compound  case  theory  remark  result
polar orthorhombic (Pca21) HfO2 with V on 12.5% of the cation sites and compensating vacancies on 3.12% of the cation sites  stress-free, one quasi-random Hf27V4O64 cell  r2SCAN+rVV10  -  average Bader charge of V 2.34 e; average Bader charge of Hf 2.73 e; average Bader charge of O -1.30 e
V,N-codoped t-HfO₂ (P42/nmc) with 3.12% V on the cation sublattice and 1.56% N on the anion sublattice  fully relaxed Hf₃₁VO₆₃N supercell, one special quasi-random structure  r2SCAN+rVV10  the tetragonal cell is distorted, and is tetragonal only on average  average Bader charge of V 2.21 e; average Bader charge of Hf 2.73 e; average Bader charge of O -1.36 e; average Bader charge of N -1.34 e